First-principles data

## (101) surface of α-cristobalite SiO2 with 4.9 Q³ silanols per nm², reaction O-Si(SiCl3)Cl2* + tBuOH → O-Si(SiCl3)Cl(OtBu)* + HCl (co-reactant's ligand exchange; following O-H* + Si2Cl6 → O-Si(SiCl3)Cl2* + HCl; the grafted Si is bonded to one O of the surface; SiCl3 = trichlorosilyl), lateral cell size 1.63 nm²
HSE06-D3(BJ)//r2SCAN+rVV10 with a ωB97M-V cluster correction results
remark: r2SCAN+rVV10 missed its lab check on barriers; a higher saddle may lie on the way
activation energy, taken as the largest minimum-to-saddle rise: 0.64 eV
barrier height measured from the separated reactants: -0.21 eV
ΔE‡_rev, largest minimum-to-saddle increase: 0.59 eV
overall barrier for reaction and desorption, taken as the largest uphill energy difference from any earlier to any later state: 0.64 eV